Simulation summary

formula, case, theory, remark, result
a parallel bilayer of HfS2 on H-MoTe2 in AbA BcA stacking, "sites lettered from the bottom, anions in capitals, strained to a common lattice", rev-vdW-DF2, "not checked against measurements; rough, as the gap is nearly or fully closed", electrostatic potential step (vacuum above minus below) -289.8 mV; interlayer shear mode of rigid layers 16.4 cm-1; interlayer breathing mode of rigid layers 30.2 cm-1
bilayer of H-MoSTe (S-Mo-Te from the bottom) on MoSe2 in AbA AcA stacking, "stacking sequence read from the bottom up, capital letters denote anions, lattice-matched by strain", HSE06-D3(BJ) on r2SCAN+rVV10 geometries, not checked against measurements, electrostatic potential step (vacuum above minus below) 1555.0 mV
parallel bilayer of PtSe2 on GaSe in AbbA AbC stacking, "stacking sequence read from the bottom up, capital letters denote anions, lattice-matched by strain", optB86b-vdW, not checked against measurements, electrostatic potential step (vacuum above minus below) -86.8 mV
parallel-stacked bilayer WS₂ in AbA BcB registry, "under +4% biaxial strain, stacking listed bottom to top, anions in uppercase", rev-vdW-DF2, not checked against measurements, electrostatic potential step (vacuum above minus below) -74.5 mV; interlayer shear mode of rigid layers 18.4 cm-1; interlayer breathing mode of rigid layers 30.6 cm-1; splitting of the top two valence bands at K 83 meV; mean electrostatic potential at the upper layer's atoms minus the lower's -74.6 mV